First-principles data

r2SCAN meta-GGA gives LiNpVO6 (P-1) a calculated electronic band gap of 1.25 eV.
HSE06 hybrid DFT gives O5RbSbSr2 (Immm) a calculated electronic band gap of 4.25 eV.
HSE06 hybrid DFT predicts that CeKTe4 (P4/nbm) has a calculated electronic band gap of 0.96 eV.
r2SCAN meta-GGA gives Co2HfNi (P4/mmm) a calculated electronic band gap of 0.00 eV.
r2SCAN meta-GGA predicts that NSn3Zr5 (P6_3/mcm) has a calculated electronic band gap of 0.00 eV.
HSE06 hybrid DFT gives alpha-manganese sulfide (Fm-3m) a calculated electronic band gap of 2.87 eV.
r2SCAN+rVV10 predicts that AsBaIn (P3m1) has a calculated electronic band gap of 0.66 eV.
r2SCAN+U gives MgO4V2 (P1) a calculated electronic band gap of 1.18 eV.
r2SCAN meta-GGA predicts that Sc4InGaO (Cmcm) has a calculated electronic band gap of 0.00 eV.
HSE06 hybrid DFT predicts that V2CoIr9 (P4/mmm) has a calculated electronic band gap of 0.00 eV.
r2SCAN+rVV10 gives AgInSc2Te4 (Cmcm) a calculated electronic band gap of 0.00 eV.
r2SCAN meta-GGA gives Al3Mo4 (I4/mmm) a calculated electronic band gap of 0.00 eV.
r2SCAN meta-GGA predicts that Al3In4MgSr2 (P-4m2) has a calculated electronic band gap of 0.00 eV.
r2SCAN+rVV10 gives Ba6H2IN3 (P-3m1) a calculated electronic band gap of 1.28 eV.
r2SCAN+rVV10 gives Rb6Au2I3Cl (C2/m) a calculated electronic band gap of 3.54 eV.
r2SCAN+rVV10 predicts that KPd2Te3 (R-3m) has a calculated electronic band gap of 0.21 eV.
r2SCAN meta-GGA predicts that MnRhV2 (P4/mmm) has a calculated electronic band gap of 0.00 eV.
HSE06 hybrid DFT gives Li2CdGeCl6 (R3) a calculated electronic band gap of 4.11 eV.
r2SCAN+rVV10 predicts that BiBr6CsMg (P312) has a calculated electronic band gap of 3.92 eV.
HSE06 hybrid DFT gives Ba2Cl17PZr6 (I4/m) a calculated electronic band gap of 0.84 eV.
HSE06 hybrid DFT predicts that Cl6KNiRu (P312) has a calculated electronic band gap of 2.11 eV.
HSE06 hybrid DFT predicts that AlVO3 (P-1) has a calculated electronic band gap of 2.89 eV.
r2SCAN+rVV10 predicts that CH6N8O5 (P2_1/m) has a calculated electronic band gap of 3.54 eV.
HSE06 hybrid DFT gives Cs2KTaTe4 (I-42m) a calculated electronic band gap of 2.07 eV.
r2SCAN+rVV10 predicts that La4InTe3 (I4/mmm) has a calculated electronic band gap of 0.00 eV.
HSE06 hybrid DFT gives O7Pr3Sb (Cmcm) (remark: 4f levels left out) a calculated electronic band gap of 4.55 eV.
GW (G₀W₀@r2SCAN) predicts that weberite-type Ag2AlF7Zn has a calculated electronic band gap of 5.46 eV.
r2SCAN meta-GGA predicts that CeCuGa3 (I4mm) has a calculated electronic band gap of 0.00 eV.
HSE06 hybrid DFT gives FeK2NpO6 (Fm-3m) a calculated electronic band gap of 2.43 eV.
r2SCAN meta-GGA gives Mn2Ge (P-62m) a calculated electronic band gap of 0.00 eV.
HSE06 hybrid DFT gives BiLa5Sb4 (Immm) a calculated electronic band gap of 0.00 eV.
r2SCAN+rVV10 gives C7H12AgN5S3 (P-1) a calculated electronic band gap of 3.69 eV.